Computed values

interstitial O in amorphous InGaZnO4 (cooled at 270 K/ps), charge -1, with O bonded to Ga at 2.05 Å, In at 2.24 Å, Ga at 2.29 Å, In at 2.40 Å
functional: r2SCAN meta-GGA
remark: a learned potential made the glass
Bader charge of that O: -1.03 e

interstitial O in non-crystalline Ga-Zn oxide of metal ratio Ga:Zn = 2:1, charge state -1, bonded neighbors of O: Ga (1.82 Å), Ga (1.95 Å), Zn (1.95 Å)
functional: r2SCAN meta-GGA
remark: a learned potential made the glass
Bader charge of that O: -1.33 e

O_i defect in amorphous In-Ga-Zn oxide, cation ratio In:Ga:Zn = 3:1:1, charge state -1, O–In bond lengths 2.05, 2.11 and 2.16 Å
functional: r2SCAN meta-GGA
remark: a learned potential made the glass; a lower form of another sort isn't counted
Bader charge of that O: -1.27 e

interstitial O in amorphous In-Ga-Zn oxide (In:Ga:Zn = 1:2:1), charge -1, with O bonded to Ga at 2.03 Å, In at 2.27 Å, In at 2.33 Å, In at 2.35 Å
functional: r2SCAN meta-GGA
remark: a learned potential made the glass
Bader charge of that O: -1.01 e

O_i defect in amorphous In-Ga-Zn oxide, cation ratio In:Ga:Zn = 1:3:6, charge -1, with O bonded to Zn at 1.95 Å, Zn at 2.02 Å
functional: r2SCAN meta-GGA
remark: a learned potential made the glass
Bader charge of that O: -0.89 e

O_i defect in amorphous In-Ga-Zn oxide, cation ratio In:Ga:Zn = 2:3:1, charge -1, with O bonded to Ga at 1.93 Å, Ga at 2.06 Å, Ga at 2.13 Å, In at 2.62 Å
functional: r2SCAN meta-GGA
remark: a learned potential made the glass
Bader charge of that O: -1.05 e

O_i defect in amorphous In-Ga-Zn oxide, cation ratio In:Ga:Zn = 5:1:6, charge -1, with O bonded to Zn at 1.99 Å, Zn at 2.00 Å, In at 2.22 Å, In at 2.50 Å
functional: r2SCAN meta-GGA
remark: a learned potential made the glass
Bader charge of that O: -1.13 e

interstitial O in amorphous In-Ga-Zn oxide (In:Ga:Zn = 3:2:1), charge -1, with O bonded to Ga at 1.83 Å, Zn at 1.95 Å, In at 2.21 Å
functional: r2SCAN meta-GGA
remark: a learned potential made the glass
Bader charge of that O: -1.28 e